DFT results

| Formula | Symmetry | Case | Theory | Remark | Defect formation energy [eV] |
|---|---|---|---|---|---|
| r-TiAl₂ | - | neutral titanium vacancy defect, 24-atom cell, Ti-rich | GGA-PBEsol | - | 2.2 |
| Nb₆RuIn | Pm-3, cubic | neutral ruthenium vacancy defect, 32-atom cell, from the pure elements | SevenNet-l3i5 (machine-learned potential) | - | 3.7 |
| Ba₃Zr₂TaO₉ | P-3m1, trigonal | neutral oxygen vacancy defect (next to 2 Zr), 30-atom cell, from the pure elements | MACE-MPA-0 (machine-learned potential) | - | 6.6 |
| Nb3Ru | Pm-3n | neutral Ru vacancy, 32-atom cell, Ru-rich | r2SCAN+SOC | doubtful: it includes the strain energy of another functional's geometry | 4.5 |
| Ti₆ZnSn | Pm-3, cubic | neutral zinc vacancy defect, 32-atom cell, from the pure elements | PET-OMAD-S (machine-learned potential) | - | 3.0 |
| ordered Mg₀.₄Cd₀.₆S₀.₈Te₀.₂ | R3m, rhombohedral | neutral magnesium vacancy defect (next to 1 S and 3 Te), 40-atom cell, from the pure elements | SevenNet-l3i5 (machine-learned potential) | - | 2.8 |
| In₂AlTe₄ | I-42m, tetragonal | neutral tellurium vacancy defect, 28-atom cell, from the pure elements | r2SCAN+rVV10+SOC | doubtful: it includes the strain energy of another functional's geometry | 1.1 |
| LaAu₂Ge₂ | P4/nmm, tetragonal | neutral lanthanum-on-gold antisite (5-fold site), 30-atom cell, from the pure elements | r²SCAN | - | 1.9 |
| W₂RhAl₅ | P4/mmm, tetragonal | neutral aluminum vacancy defect (next to 8 Al and 4 W), 32-atom cell, from the pure elements | r²SCAN | doubtful | 1.9 |
| BeCd₄SSe₄ | R3m, rhombohedral | neutral selenium vacancy defect (site 3 of 4), 40-atom cell, from the pure elements | TM | doubtful: it includes the strain energy of another functional's geometry | 2.5 |
| BaPd2PAs | I4/mmm | neutral As vacancy, 30-atom cell, from the pure elements | GGA-PBEsol | - | 2.3 |
| Rh₆CuAl₅ | C2/m, monoclinic | neutral rhodium-on-aluminum antisite (site 1 of 3), 36-atom cell, from the pure elements | GGA-PBEsol | - | 3.3 |
| Cu₈In₃Sn | P3m1, trigonal | neutral indium vacancy defect (next to 12 Cu, 1 In and 3 Sn), 36-atom cell, from the pure elements | r²SCAN | - | 0.2 |
| GeSb₄S₇ | P-3m1, trigonal | neutral sulfur vacancy defect (site 3 of 4), 36-atom cell, from the pure elements | HSE | doubtful: it includes the strain energy of another functional's geometry | 1.1 |
| MoVS₃Se | P3m1, trigonal | neutral molybdenum vacancy defect (next to 6 S), 36-atom cell, from the pure elements | MACE-MPA-0 (machine-learned potential) | doubtful: it includes the strain energy of another functional's geometry | 5.6 |
| Heusler ZrAu₂In | - | neutral oxygen in an interstitial position, 32-atom cell, from the pure elements | HSE | doubtful: it includes the strain energy of another functional's geometry | -0.7 |
| Y₄ZnGa₃ | Pmm2, orthorhombic | neutral zinc-on-yttrium antisite (next to 6 Ga and 1 Zn), 32-atom cell, from the pure elements | GAM | doubtful: it includes the strain energy of another functional's geometry | 1.7 |
| WMo₂Se₃Te₃ | - | neutral selenium-on-tellurium antisite (next to 2 Mo and 1 W) in a sheet, 27-atom cell, from the pure elements | r2SCAN+rVV10 | doubtful: it includes the strain energy of another functional's geometry | -0.8 |
| ordered Hf₀.₅Zr₀.₅Ni₂ | F-43m, cubic | neutral hafnium-on-zirconium antisite, 24-atom cell, from the pure elements | GGA-PBEsol | - | -0.2 |
| Zr₃Rh₂AuAl₃ | P-62m, hexagonal | neutral gold-on-zirconium antisite, 27-atom cell, from the pure elements | GGA-PBEsol | - | 1.6 |
| ordered Hf₁.₅Zr₀.₅Rh | P4/mmm, tetragonal | neutral rhodium vacancy defect, 24-atom cell, from the pure elements | PET-OMat-S (machine-learned potential) | - | 2.6 |
| HfMnInS₃ | Cmcm, orthorhombic | neutral indium vacancy defect, 36-atom cell, from the pure elements | MACE-MPA-0 (machine-learned potential) | not the ground state | 0.0 |
| Sc₆ZrS₈ | Fm-3m, cubic | neutral zirconium-on-sulfur antisite (5-fold site), 30-atom cell, from the pure elements | r²SCAN | - | 4.0 |
| Y₂PdAg | P4/mmm, tetragonal | neutral yttrium self-interstitial, 32-atom cell, from the pure elements | r²SCAN | - | 3.6 |
| CaAsP₂ | P-1, triclinic | neutral arsenic vacancy defect, 32-atom cell, from the pure elements | SCAN | doubtful: it includes the strain energy of another functional's geometry | 1.2 |
| TaVAl | Imma, orthorhombic | neutral tantalum-on-vanadium antisite, 36-atom cell, from the pure elements | MS-B86bl | doubtful: it includes the strain energy of another functional's geometry | 0.5 |
| In₇P₃As₄ | Imm2, orthorhombic | neutral copper in an interstitial position, 28-atom cell, from the pure elements | PET-OMat-S (machine-learned potential) | - | 1.1 |
| TiSnPt₂S₈ | P2/m, monoclinic | neutral sulfur-on-platinum antisite (site 2 of 2), 24-atom cell, from the pure elements | GGA-PBEsol | doubtful: it includes the strain energy of another functional's geometry | 2.3 |
| TaNbMo2P4 | P3m1 | neutral Nb interstitial, 48-atom cell, from the pure elements | GGA-PBEsol | doubtful: a label or description may not fit the structure that was computed | 5.7 |
| Mg₂FeO₄ | I4₁/amd, tetragonal | neutral nitrogen in an interstitial position, 28-atom cell, from the pure elements | r²SCAN | - | 1.4 |
| LaPo | Fm-3m, cubic | neutral polonium vacancy defect, 32-atom cell, Po-rich | PET-MAD-S 1.6 (machine-learned potential) | - | 3.8 |
| ordered Cd₀.₅Zn₀.₅Se | R3m, rhombohedral | neutral cadmium-on-zinc antisite (site 1 of 2), 32-atom cell, from the pure elements | HSE | doubtful: it includes the strain energy of another functional's geometry | 0.2 |